First-principles data

L12 Ir₃Sc (Pm-3m), (111) surface plane, 9.0 Å slab | PBEsol | electron work function 4.64 eV
Ga₃GdO₆ (R3) | MACE-MPA-0+D3(BJ) (machine-learned potential) | compression modulus 164 GPa
NbTaP₂ (Imm2), (010) surface plane, 6.6 Å slab | PBEsol | electron work function 4.80 eV
In₂Hg, (100)-cut slab, ~9 Å thick | LDA | electron work function 4.28 eV
wurtzite indium antimonide, (10-10) surface plane, 7.9 Å slab | SevenNet-l3i5+D3(BJ) (machine-learned potential) | E_surf 0.43 J/m²
SnGeSi (Pmm2), In substituting for Sn (site 3 of 4), 25% In | PBEsol | density of states within about 0.4 eV of the Fermi energy 0.139 states/eV per atom
rock-salt ZrN (Fm-3m), (001) surface, 4.6 Å film | PW91 | electron work function 1.72 eV [lab value: ZrN (Fm-3m): work function = 3.9 eV]
Ga₄SeS₃ (Cm), isolated sheet, number of layers: 2 | PBE0@PBE (remark: doubtful) | ionization potential 6.74 eV
In₄AsP₃ (P-43m), point defect Ge_P, 1 out of 12 | PBE | cell parameter a 6.030 angstrom | doped-site bond distance d_avg, averaged over the 4 nearest neighbours 2.628 angstrom | lattice volume change on a per-atom basis 0.808 %
BiMnSbTe₄ (R3m), isolated sheet, 1 layer thick | LDA (remark: doubtful) | ionization potential 4.67 eV
CdPbI₄ (R-3m), point defect V_Cd (q = 0), 24-atom simulation cell | PBE+D3 (remark: doubtful: the moment doesn't fit the electron count, so bands are partly filled on this k-mesh) | cell spin magnetic moment 1.852 Bohr magnetons | maximum local spin moment 0.263 Bohr magnetons
SnGe₄SiN₈ (C2/m), point defect Sb_Ge (4-fold site), 1 out of 8 | PBE (remark: doubtful: it includes the strain energy of another functional's geometry) | ΔE_sub 2.50 eV
Zn₆SeTe₅ (P3m1), point defect Sb_Te (site 4 of 5), dopant: Sb, 6.67% | PBEsol | cell parameter a 4.218 angstrom | unit cell dimension c 21.00 angstrom | doped-site bond distance d_avg, averaged over the 4 nearest neighbours 2.567 angstrom | lattice volume change on a per-atom basis -0.267 %
MoW₂NbSe₈ (P3m1) | GFN1-xTB (tight binding) | density of states within about 0.4 eV of the Fermi energy 0.300 states/eV per atom
Zr₂HfN₃ (Immm), (010) surface plane, 4.5 Å slab | r2SCAN (remark: doubtful) | density of states within about 0.2 eV of the Fermi energy 0.444 states/eV per atom
GeSnSSe (R3m), point defect V_Sn (q = 0), 28-atom simulation cell | PBEsol | average outward displacement of the defect's nearest neighbors 0.080 angstrom | max. displacement of host atoms 0.180 angstrom
hcp aluminum (P6₃/mmc), point defect In_Al, dopant: In, 2.08% | r2SCAN (remark: doubtful: the k-mesh, or the interpolation on it, may be too coarse) | cell parameter a 2.825 angstrom | unit cell dimension c 4.674 angstrom | doped-site bond distance d_avg, averaged over the 12 nearest neighbours 2.903 angstrom | lattice volume change on a per-atom basis 0.993 %
vanadium disilicide (P3₁12), point defect Bi_Si, 1 out of 18 | r2SCAN+SOC (remark: doubtful: it includes the strain energy of another functional's geometry) | ΔE_sub 3.97 eV
AlGaO₃ (R3c), (11-20) surface plane, 9.9 Å slab | PBE | ionization potential 7.06 eV
Mg2ZnO3 (C2/m) | HSE06@PBE | calculated largest eigenvalue gap in the neighborhood of the Fermi level 4.651 eV | calculated gap between the highest occupied and lowest unoccupied levels 4.651 eV
tetragonal BaNi2As2 (I4/mmm), (100) surface, 8.3 Å film | PET-OMat-S (machine-learned potential) | E_surf 0.53 J/m²
In₄TeSeS₂ (P3m1), point defect V_Se (q = 0), 32-atom supercell, elemental reference states | LDA (remark: doubtful: it includes the strain energy of another functional's geometry) | ΔEf 2.52 eV
ScMgKN₂ (P-4m2), point defect V_Mg (q = 0), 40-atom simulation cell | r2SCAN+D3(BJ) | cell spin magnetic moment 2 Bohr magnetons | maximum local spin moment 0.294 Bohr magnetons
zinc-blende aluminum phosphide, (110) surface plane, 13.6 Å slab | PBE | ionization potential 5.71 eV